[HSE06] BaNiO3 in P6_3mc, No. 186, calcium atom occupying a barium lattice site (Ca_Ba), sublattice concentration 1/6: calculated max. energy gap near E_F = 3.272 eV, calculated electronic gap between occupied and empty levels = 3.272 eV
[r²SCAN] CaAuInGa in C2/m, No. 12, (110) facet, 8.2 Å thin film: surface energy = 0.94 J/m2
[HSE06] Mg2Cd2S3Te in P3m1, No. 156, (11-20) facet, 10.5 Å thin film: average distance from each atom to its closest neighbor = 2.490 Å, geometric slab thickness excluding atomic radii = 9.778 Å, shortest interatomic distance = 2.343 Å
[r²SCAN] Ru5Ir4 in I4/mmm, No. 139, (100) facet, 16.1 Å thin film: surface energy = 3.22 J/m2
[BEEF-vdW] ZrCo4P2 in P42/mnm, neutral P vacancy, 28-atom cell: electronic density of states near the Fermi level (within about 0.4 eV) = 1.044 states/eV per atom, spin polarization near E_F = -16.69 %, total spin moment m_s of the cell = 9.483 μB, largest local magnetic moment (spin contribution) = 0.926 μB
[GGA-PBEsol] delafossite LaCuO2 in R-3m, No. 166, platinum atom occupying a copper lattice site (Pt_Cu), sublattice concentration 1/8: total spin moment m_s of the cell = 1 μB, largest local magnetic moment (spin contribution) = 0.398 μB
[LDA+U] SrVSi2O7 in P2_1/m, No. 11: largest local magnetic moment (spin contribution) = 1.042 μB
[r²SCAN] LiAlS2 in R3m: bulk modulus B_0 = 65 GPa
[EAM (force field)] Ta8Mo in I4/mmm, No. 139: minimum optical phonon frequency ω_min at the Γ point (imaginary modes negative) = 66.69 cm⁻¹
[HSE06] Mg14ZrAl in Amm2: electronic density of states near the Fermi level (within about 0.4 eV) = 0.414 states/eV per atom
[HSE12] MgSnF6 in R-3, No. 148, (11-20) facet, 10.6 Å thin film: calculated lowest direct bandgap = 7.868 eV
[PET-MAD-S 1.6 (machine-learned potential)] Au13Cu3 in Amm2, No. 38, neutral vacant gold site (Va_Au) (site 2 of 7), 32-atom supercell, Au-rich conditions: E_form = 0.56 eV
[r²SCAN] Hf2ZrNbN3 in R3m: electronic density of states near the Fermi level (within about 0.2 eV) = 0.447 states/eV per atom
[GGA-PBEsol] Eu2SiS4 in P2_1/m, No. 11, neutral vacant europium site (Va_Eu) (site 1 of 2), 28-atom supercell, elemental reference states: E_form = 3.45 eV
[PET-MAD-S 1.6 (machine-learned potential)] Nb8Rh in I4/mmm, No. 139: cell volume per atom = 17.6 Å3/atom
[optB88-vdW] D019 TiAl3, neutral titanium-on-aluminum antisite defect (Ti_Al), 48-atom supercell, Ti-rich conditions (remark: doubtful: it includes the strain energy of another functional's geometry): E_form = -0.57 eV
[r²SCAN] FeGa4Al in I4/mcm, No. 140, indium atom occupying an aluminum lattice site (In_Al), sublattice concentration 1/4 (remark: doubtful: it includes the strain energy of another functional's geometry): substitution energy E_sub = 0.92 eV
[r²SCAN+rVV10] MnPbTeO6 in P312, No. 149 (remark: not the ground state): largest local magnetic moment (spin contribution) = 2.620 μB
[GGA-PBEsol] Gd2B3C2 in Cmmm, No. 65, (100) facet, 8.5 Å thin film: vacuum work function = 3.72 eV
[HSEsol] CsVSe2 in C2/c, (100) surface, 10.5 Å film: largest local magnetic moment (spin contribution) = 2.048 μB
[optB86b-vdW] RuIrO4 in Cmmm, No. 65, neutral vacant oxygen site (Va_O) (next to 2 Ir and 1 Ru), 24-atom supercell, elemental reference states (remark: doubtful: it includes the strain energy of another functional's geometry): E_form = 3.73 eV
[HSE06] Na2TeO3 in P21/c, Se substituting for O (site 3 of 3), 1 in 24: unit-cell parameter a = 5.034 Å, length of lattice vector b = 10.46 Å, lattice parameter c = 7.026 Å, d_avg (doped site to nearest atom) = 2.465 Å, relative change in volume per atom = 5.166 %
[r²SCAN] Ta5As2P3 in P-6m2, No. 187, silicon atom occupying an arsenic lattice site (Si_As), sublattice concentration 1/6: substitution energy E_sub = 1.19 eV
[MS1] Y5Pd2Ag in Fmmm, No. 69, neutral vacant silver site (Va_Ag), 32-atom supercell, elemental reference states (remark: doubtful: it includes the strain energy of another functional's geometry): E_form = 1.77 eV
[SG4] Au8Cu4Bi in C2/m, No. 12, neutral bismuth-on-gold antisite defect (Bi_Au) (site 2 of 4), 26-atom simulation cell: electronic density of states near the Fermi level (within about 0.4 eV) = 0.363 states/eV per atom
[LDA] Y4SnPTe2 in P2/m, No. 10, neutral vacant tin site (Va_Sn), 32-atom supercell, elemental reference states (remark: doubtful: it includes the strain energy of another functional's geometry): E_form = 2.83 eV
[r²SCAN] Ti2CF2, sheet: vacuum work function = 4.63 eV
[PET-OMat-S (machine-learned potential)] Ca2RhIn3 in P6_3/mmc, No. 194: cell volume per atom = 23.9 Å3/atom
[HISS] Bi2InSbTe6, (010) surface slab, ≈10-Å-thick layer with the outermost Sb substituted by V, indices in the ordered crystal's lattice basis: net spin moment = 0.18 Bohr magnetons per atom
[LDA] rock-salt ZrN in Fm-3m, O substituting for N, 1 in 16: electronic density of states near the Fermi level (within about 0.4 eV) = 0.322 states/eV per atom
[PBEsol+DMFT] Ti5CrC2N4 in P1, No. 1: maximum long-time d-shell magnetic moment in the paramagnetic phase = 1.732 μB, largest unscreened (instantaneous) d-shell local moment = 2.410 μB
[LDA] CsZnBr3 in C2/m, No. 12 (remark: doubtful: it relaxed to a cell whose proportions differ from the given one's by over 8%): hole effective mass (harmonic mean over directions) = 0.833 m_e, arithmetic mean of the Voigt and Reuss shear moduli = 7.56 GPa, polycrystalline Young's modulus (Hill) = 19.92 GPa, ν_VRH = 0.317, longitudinal acoustic velocity (polycrystalline average) = 2.461 km s⁻¹